Calculated properties

Compound & Space group & Case & Functional & Remark & Volume [Å³/atom] \\
\hline
Sc6S2Se2Te5 & C2/m & at 0.5 GPa & PET-OMAD-S+D3(BJ) (machine-learned potential) & - & 24.0 \\
rhombohedral CdPb3S3Se & R3m & - & DFT-r2SCAN & - & 25.6 \\
monoclinic O2BrF & Cc & under an applied pressure of 3 GPa & r2SCAN+D3(BJ) & - & 14.0 \\
Ti2AuAg & I4/mmm & - & DFT-PBEsol & - & 16.3 \\
orthorhombic Tl2BiSbO8 & Immm & - & DFT-PBEsol & - & 13.8 \\
BeZn2Se2Te & P3m1 & +0.75% biaxial strain in the (10-10) plane & DFT-PBEsol & - & 22.5 \\
tetragonal ZrAgGe2 & P4/nmm & - & PET-OMat-S (machine-learned potential) & - & 18.4 \\
trigonal Cd2Au2AsSb & P3m1 & - & DFT-PBEsol & - & 21.7 \\
monoclinic SnSi6C3Ge4 & Cm & under uniaxial strain of -1.5% in the [100] direction & DFT-PBEsol & - & 16.1 \\
rhombohedral ordered Cd0.6Hg0.4Se & R3m & - & DFT-PBEsol & - & 28.6 \\
tetragonal copper gallium telluride & I4/mcm & - & DFT-r2SCAN & - & 24.8 \\
Li2RuO3 & Immm & - & DFT-PBEsol & doubtful & 8.5 \\
orthorhombic Ba2MgBi2 & Cmc21 & under uniaxial strain of -2.4% in the [010] direction & DFT-r2SCAN & - & 40.1 \\
tetragonal RuCuAl4 & P4/mmm & +2.25% biaxial strain parallel to (001) & DFT (LDA) & - & 16.2 \\
monoclinic LuAu4 & C2/m & - & DFT-PBEsol & - & 18.0 \\
Ta4MoSe10 & Cm & - & BEEF-vdW & - & 23.6 \\